DFT results

We ran r2SCANh on triclinic Cs7 Li4 O16 Ta4 Tl1 (P1, #1) and found that its density ρ is 5.49 g/cm3 and its decomposition energy (negative if stable) is 24 meV per atom.
We ran r²SCAN on trigonal Ba1 Bi1 Co1 Ni1 Sb2 Zr2 (P3m1, #156) and found that its density ρ is 7.59 g/cm3, its decomposition energy (negative if stable) is 23 meV per atom and its cohesive energy is 4.58 eV per atom.